We ran r²SCAN+rVV10 on SSe2Sr6Te3 in C2/m and found that its average self-force constant of Sr is 71 N/m, its average self-force constant of Te is 77 N/m, its average self-force constant of Se is 69 N/m and its average self-force constant of S is 60 N/m. We ran r²SCAN+rVV10 and r²SCAN on ordered Mg0.25Hg0.25Cd0.5S in I-42m and found that its 11 component of the elastic stiffness tensor in Voigt notation is 73.4 GPa, its 12 component of the elastic stiffness tensor in Voigt notation is 56.2 GPa, its 13 component of the elastic stiffness tensor in Voigt notation is 56.5 GPa, its 33 component of the elastic stiffness tensor in Voigt notation is 74.7 GPa, its 44 component of the elastic stiffness tensor in Voigt notation is 24.9 GPa and its 66 component of the elastic stiffness tensor in Voigt notation is 24.8 GPa. When SrCoAsO6 in P312 is calculated with r²SCAN+U and HSE06, the 11 component of the elastic stiffness tensor in Voigt notation is 250 GPa, the 12 component of the elastic stiffness tensor in Voigt notation is 105 GPa, the 13 component of the elastic stiffness tensor in Voigt notation is 62.0 GPa, the 33 component of the elastic stiffness tensor in Voigt notation is 143 GPa, the 44 component of the elastic stiffness tensor in Voigt notation is 44.7 GPa and the 15 component of the elastic stiffness tensor in Voigt notation is 22.6 GPa. We ran r²SCAN on gamma-zirconium monohydride in P4_2/mmc and found that its pressure dependence ∂νi/∂P of the highest-frequency vibration is 13.4 cm-1/GPa, its mode Grüneisen parameter γ of the highest optical phonon is 1.21, its lowest Grüneisen parameter among modes from 50 cm-1 upward is 1.0 and its B is 118 GPa. We ran HSE06+SOC on Al4CoLa in Pmma and found that its Seebeck tensor component Scc at room temperature without doping is -2 μV K⁻¹, its Seebeck tensor component Scc at 600 K without doping is -4 μV K⁻¹ and its Seebeck tensor component Scc at 900 K without doping is -1 μV K⁻¹. When hole transport in C7H6CuIN4 in C2 is calculated with HSE06+SOC (remark: The holes are so heavy that they may hop rather than move in bands, which the calculation assumes), the 900 K Seebeck coefficient when doped to 1e+18 carriers per cubic centimeter is 767 μV K⁻¹, the 900 K Seebeck coefficient when doped to 1e+19 carriers per cubic centimeter is 568 μV K⁻¹, the 900 K Seebeck coefficient when doped to 1e+20 carriers per cubic centimeter is 370 μV K⁻¹ and the 900 K Seebeck coefficient when doped to 1e+21 carriers per cubic centimeter is 172 μV K⁻¹. When B3Ba3O9Y in R-3 (temperature: 300 K) is calculated with r²SCAN, the phonon frequency below which 50% of the heat is carried for a grain size of 100 nm is 46 cm-1 and the phonon frequency below which 90% of the heat is carried for a grain size of 100 nm is 159 cm-1. When free carriers (electrons) in CsF5K2Pd in P4/mbm is calculated with r²SCAN+SOC (remark: The electrons are so heavy that they may hop rather than move in bands, which the calculation assumes), the 600 K Seebeck coefficient when doped to 1e+18 carriers per cubic centimeter is -810 μV K⁻¹, the 600 K Seebeck coefficient when doped to 1e+19 carriers per cubic centimeter is -611 μV K⁻¹, the 600 K Seebeck coefficient when doped to 1e+20 carriers per cubic centimeter is -412 μV K⁻¹ and the 600 K Seebeck coefficient when doped to 1e+21 carriers per cubic centimeter is -207 μV K⁻¹. When YAgO2 in P63/mmc (at 300 K) is calculated with r²SCAN, the median phonon mean free path for heat conduction is 94 nm, the v_median of heat-carrying phonons is 3.1 km s⁻¹ and the median heat-carrier lifetime is 26 ps. When CsNdS2 in P6_3/mmc is calculated with r²SCAN+rVV10, the rms atomic displacement of cesium per Cartesian direction at 298 K is 0.126 Å, the rms atomic displacement of neodymium per Cartesian direction at 298 K is 0.090 Å and the rms atomic displacement of sulfur per Cartesian direction at 298 K is 0.098 Å. When BaCuDyTe3 in Cmcm (temperature: 600 K) is calculated with r²SCAN+rVV10, the median phonon mean free path for heat conduction is 9.0 nm, the v_median of heat-carrying phonons is 1.6 km s⁻¹ and the median heat-carrier lifetime is 5.3 ps. We ran r²SCAN on CaIr(BO3)2 in R-3 (at 600 K) and found that its median phonon mean free path for heat conduction is 20 nm, its v_median of heat-carrying phonons is 3.2 km s⁻¹ and its median heat-carrier lifetime is 5.1 ps.